Simulation summary

Formula	System	Method	Remark	log10 of the site-normalized net reaction rate in s⁻¹ at 150 °C, with competing channels neglected	log10 of the site-normalized net reaction rate in s⁻¹ at 250 °C, with competing channels neglected	log10 of the site-normalized net reaction rate in s⁻¹ at 350 °C, with competing channels neglected
clean Ru(0001)	reaction Ru(tmm)(CO)3 → Ru(tmm)(CO)2* + CO* (Ru(tmm)(CO)3 = tricarbonyl(trimethylenemethane)ruthenium) at a full inhibitor layer of trimethoxy(propyl)silane (bound by Si(nPr)(OMe)3 → SiC6H15O3* + ½ H2; 1.9 per nm²), A = 1.57 nm², P = 10 Pa	transition-state theory on optB88-vdW//r²SCAN+rVV10	not checked against measurements; from a constrained structure, not a true saddle; the inhibitors move aside, over an unknown barrier; the top may be a constrained point on the way into the layer; with estimated vibrations	-8.4	-7.1	-6.2